{"compound": "Ru", "space_group": "P63/mmc, no. 194", "system": "nickel atoms randomly occupying ruthenium lattice sites, 12.0 per 100 lattice sites, atoms at rest, averaged over directions", "method": "r²SCAN + Kubo-Greenwood on PBEsol geometries", "residual resistivity [μΩ cm]": 28.4, "residual resistivity per defect concentration [μΩ cm per % of sites]": 2.4}
{"compound": "unpassivated Cu(100) surface", "system": "reaction H2 → H* + H* (dissociative adsorption), 1.01 nm² cell", "method": "r²SCAN+rVV10", "zero-point correction to the activation barrier (from the adsorbed state) [eV]": -0.09, "zero-point correction to the transition-state energy (relative to the separated reactants) [eV]": -0.01, "zero-point correction to the adsorption energy before reaction [eV]": 0.07, "zero-point correction to the reaction energy (from the separated reactants to the product) [eV]": -0.05}
{"compound": "alpha-Al2O3", "system": "Cu–Mg defect pair (Cu(i)–Mg(Al)), charge +1, spin 1/2, about C1 symmetry, nucleus: Al with 6 O at 1.82 to 1.98 Å and 1 Cu at 2.26 Å, 2.26 Å from the atom with the most spin", "method": "DD-PBE0 on HSE06 geometries", "remark": "the isotropic part lacks core polarization", "isotropic ²⁷Al hyperfine coupling a [MHz]": -5.30, "axial ²⁷Al hyperfine coupling b (A∥ = a + 2b) [MHz]": 0.98}
{"compound": "ZrO2(-111) (monoclinic, hydroxylated, bridging OH at 4.5 nm⁻²)", "system": "C atom (bonded to N and 2 C; C-N 1.35 Å, C-C 1.40 to 1.41 Å) of intact adsorbed benzotriazole, coverage 0.75 per nm²", "method": "HSE06 ΔSCF on r²SCAN+rVV10 geometries", "remark": "not checked against measurements; at best metastable, as a reacted form is lower; a bond of the surface opens", "core-level C 1s binding-energy shift (relative to C bonded to N and 2 C in gaseous benzotriazole, 1.36, 1.39 and 1.41 Å from its heavy neighbours) [eV]": -0.84}